Computed values

scalar-relativistic Hartree-Fock predicts that a free pair of neutral phosphorus atoms (lowest state found, referenced to the free atoms) (remark: not checked against measurements) has an interaction energy (0.125 Å apart) of 11352.1 eV, an interaction energy (0.15 Å apart) of 8317.0 eV, an interaction energy (0.2 Å apart) of 4831.4 eV, an interaction energy (0.25 Å apart) of 3039.1 eV, an interaction energy (0.3 Å apart) of 2049.4 eV and an interaction energy (0.35 Å apart) of 1472.9 eV.

scalar-relativistic CCSD(T) predicts that a pair of neutral Cr and Pt atoms in vacuum (lowest state found, referenced to the free atoms) (remark: not checked against measurements; lacks spin-orbit coupling, which matters here) has an interaction energy (1 Å apart) of 144.0 eV, an interaction energy (1.1 Å apart) of 87.22 eV, an interaction energy (1.2 Å apart) of 52.81 eV, an interaction energy (1.3 Å apart) of 31.57 eV, an interaction energy (1.4 Å apart) of 18.44 eV and an interaction energy (1.5 Å apart) of 10.30 eV.

scalar-relativistic CCSD(T) gives a pair of neutral P and Rh atoms in vacuum (lowest state found, referenced to the free atoms) (remark: not checked against measurements) an interaction energy (1.8 Å apart) of -2.707 eV and an interaction energy (2 Å apart) of -3.306 eV.

scalar-relativistic MP2 gives an isolated pair of neutral V and Sb atoms (lowest electronic state found, relative to the separate atoms) (remark: not checked against measurements) an interaction energy (0.25 Å apart) of 11849.9 eV, an interaction energy (0.3 Å apart) of 7621.2 eV, an interaction energy (0.35 Å apart) of 5138.3 eV, an interaction energy (0.4 Å apart) of 3602.6 eV, an interaction energy (0.45 Å apart) of 2613.9 eV and an interaction energy (0.5 Å apart) of 1937.5 eV.

scalar-relativistic Hartree-Fock gives a pair of neutral Ne and Xe atoms in vacuum (lowest state found, referenced to the free atoms) (remark: the same calculation in r2SCAN missed its lab check on noble gases' repulsion below 80 eV) an interaction energy (1.1 Å apart) of 63.88 eV, an interaction energy (1.2 Å apart) of 43.41 eV, an interaction energy (1.3 Å apart) of 30.66 eV, an interaction energy (1.4 Å apart) of 22.36 eV, an interaction energy (1.5 Å apart) of 16.64 eV and an interaction energy (1.6 Å apart) of 12.48 eV.

scalar-relativistic ωB97M-V predicts that a pair of neutral H and Ta atoms in vacuum (lowest state found, referenced to the free atoms) (remark: not checked against measurements; lacks spin-orbit coupling, which matters here) has an interaction energy (1 Å apart) of 8.290 eV, an interaction energy (1.1 Å apart) of 4.205 eV, an interaction energy (1.2 Å apart) of 1.550 eV, an interaction energy (1.3 Å apart) of -0.158 eV and an interaction energy (1.4 Å apart) of -1.290 eV.

scalar-relativistic CCSD(T) predicts that a pair of neutral Ti and I atoms in vacuum (lowest state found, referenced to the free atoms) (remark: not checked against measurements) has an interaction energy (0.4 Å apart) of 3598.2 eV, an interaction energy (0.45 Å apart) of 2620.1 eV, an interaction energy (0.5 Å apart) of 1944.0 eV, an interaction energy (0.6 Å apart) of 1078.7 eV, an interaction energy (0.7 Å apart) of 638.0 eV and an interaction energy (0.8 Å apart) of 404.9 eV.

scalar-relativistic LDA predicts that an isolated pair of neutral Mg and In atoms (lowest electronic state found, relative to the separate atoms) (remark: not checked against measurements) has an interaction energy (0.5 Å apart) of 1119.4 eV, an interaction energy (0.6 Å apart) of 639.7 eV, an interaction energy (0.7 Å apart) of 392.6 eV, an interaction energy (0.8 Å apart) of 253.0 eV, an interaction energy (0.9 Å apart) of 161.2 eV and an interaction energy (1 Å apart) of 101.4 eV.

scalar-relativistic MP2 gives a pair of neutral Ir and Tl atoms in vacuum (lowest state found, referenced to the free atoms) (remark: not checked against measurements) an interaction energy (0.45 Å apart) of 8153.1 eV, an interaction energy (1 Å apart) of 362.5 eV and an interaction energy (1.1 Å apart) of 231.8 eV.

scalar-relativistic Hartree-Fock predicts that a pair of neutral Be and Fe atoms in vacuum (lowest state found, referenced to the free atoms) (remark: not checked against measurements) has an interaction energy (0.8 Å apart) of 50.08 eV, an interaction energy (0.9 Å apart) of 31.70 eV, an interaction energy (1 Å apart) of 21.28 eV, an interaction energy (1.1 Å apart) of 15.04 eV, an interaction energy (1.2 Å apart) of 11.00 eV and an interaction energy (1.3 Å apart) of 8.027 eV.

scalar-relativistic MP2 gives a pair of neutral Ca and Ir atoms in vacuum (lowest state found, referenced to the free atoms) (remark: not checked against measurements; lacks spin-orbit coupling, which matters here) an interaction energy (2 Å apart) of -1.953 eV.

scalar-relativistic Hartree-Fock gives a pair of neutral Sb and Ir atoms in vacuum (lowest state found, referenced to the free atoms) (remark: not checked against measurements) an interaction energy (0.9 Å apart) of 499.2 eV and an interaction energy (1 Å apart) of 318.4 eV.

scalar-relativistic MP2 predicts that a pair of neutral C and Hg atoms in vacuum (lowest state found, referenced to the free atoms) (remark: not checked against measurements) has an interaction energy (1.8 Å apart) of 0.180 eV and an interaction energy (2 Å apart) of -0.308 eV.

scalar-relativistic CCSD(T) predicts that a pair of neutral Na and Fe atoms in vacuum (lowest state found, referenced to the free atoms) (remark: not checked against measurements) has an interaction energy (0.15 Å apart) of 9828.0 eV, an interaction energy (0.2 Å apart) of 5587.9 eV, an interaction energy (0.25 Å apart) of 3511.1 eV, an interaction energy (0.3 Å apart) of 2379.4 eV, an interaction energy (0.35 Å apart) of 1621.9 eV and an interaction energy (0.4 Å apart) of 1114.9 eV.

scalar-relativistic PBE0 predicts that a pair of neutral Ti and Xe atoms in vacuum (lowest state found, referenced to the free atoms) (remark: not checked against measurements) has an interaction energy (1.2 Å apart) of 85.69 eV, an interaction energy (1.3 Å apart) of 59.97 eV, an interaction energy (1.4 Å apart) of 42.15 eV, an interaction energy (1.5 Å apart) of 29.75 eV, an interaction energy (1.6 Å apart) of 20.84 eV and an interaction energy (1.8 Å apart) of 10.28 eV.

scalar-relativistic CCSD(T) predicts that a pair of neutral Na and Mn atoms in vacuum (lowest state found, referenced to the free atoms) (remark: not checked against measurements; less sure, as one determinant describes the pair poorly) has an interaction energy (1.6 Å apart) of 6.447 eV and an interaction energy (1.8 Å apart) of 3.845 eV.

scalar-relativistic CCSD(T) gives a pair of neutral As and La atoms in vacuum (lowest state found, referenced to the free atoms) (remark: not checked against measurements) an interaction energy (0.4 Å apart) of 5058.4 eV, an interaction energy (0.45 Å apart) of 3562.4 eV, an interaction energy (0.5 Å apart) of 2598.8 eV, an interaction energy (0.6 Å apart) of 1482.8 eV, an interaction energy (0.7 Å apart) of 889.6 eV and an interaction energy (0.8 Å apart) of 535.7 eV.

scalar-relativistic r2SCAN predicts that a pair of neutral H and Cs atoms in vacuum (lowest state found, referenced to the free atoms) (remark: not checked against measurements) has an interaction energy (0.05 Å apart) of 10209.8 eV, an interaction energy (0.07 Å apart) of 6372.0 eV, an interaction energy (0.1 Å apart) of 3699.5 eV, an interaction energy (0.125 Å apart) of 2567.8 eV, an interaction energy (0.15 Å apart) of 1885.9 eV and an interaction energy (0.2 Å apart) of 1135.0 eV.

scalar-relativistic CCSD(T) gives a pair of neutral Na and Cr atoms in vacuum (lowest state found, referenced to the free atoms) (remark: not checked against measurements; less sure, as one determinant describes the pair poorly) an interaction energy (2 Å apart) of 0.677 eV, an interaction energy (2.2 Å apart) of -0.097 eV, an interaction energy (2.4 Å apart) of -0.518 eV and an interaction energy (2.6 Å apart) of -0.721 eV.

scalar-relativistic MP2 predicts that a free pair of neutral technetium atoms (lowest state found, referenced to the free atoms) (remark: not checked against measurements) has an interaction energy (1 Å apart) of 177.2 eV, an interaction energy (1.1 Å apart) of 103.4 eV, an interaction energy (1.2 Å apart) of 58.90 eV and an interaction energy (1.3 Å apart) of 31.35 eV.

scalar-relativistic Hartree-Fock gives a pair of neutral Li and O atoms in vacuum (lowest state found, referenced to the free atoms) (remark: not checked against measurements) an interaction energy (0.05 Å apart) of 5101.9 eV, an interaction energy (0.07 Å apart) of 3287.3 eV, an interaction energy (0.1 Å apart) of 1999.4 eV, an interaction energy (0.125 Å apart) of 1430.5 eV, an interaction energy (0.15 Å apart) of 1065.8 eV and an interaction energy (0.2 Å apart) of 633.9 eV.

scalar-relativistic Hartree-Fock predicts that a pair of neutral Cs and Re atoms in vacuum (lowest state found, referenced to the free atoms) (remark: not checked against measurements) has an interaction energy (0.9 Å apart) of 524.2 eV, an interaction energy (1 Å apart) of 337.3 eV and an interaction energy (1.1 Å apart) of 220.8 eV.

scalar-relativistic Hartree-Fock gives an isolated pair of neutral Se and In atoms (lowest electronic state found, relative to the separate atoms) (remark: not checked against measurements) an interaction energy (0.8 Å apart) of 504.6 eV, an interaction energy (0.9 Å apart) of 308.6 eV, an interaction energy (1 Å apart) of 190.4 eV, an interaction energy (1.1 Å apart) of 120.1 eV, an interaction energy (1.2 Å apart) of 77.39 eV and an interaction energy (1.3 Å apart) of 50.60 eV.

scalar-relativistic Hartree-Fock predicts that a pair of neutral S and Ru atoms in vacuum (lowest state found, referenced to the free atoms) (remark: not checked against measurements) has an interaction energy (0.6 Å apart) of 744.8 eV, an interaction energy (0.7 Å apart) of 454.1 eV, an interaction energy (0.8 Å apart) of 283.0 eV, an interaction energy (0.9 Å apart) of 173.8 eV, an interaction energy (1 Å apart) of 106.1 eV and an interaction energy (1.1 Å apart) of 65.77 eV.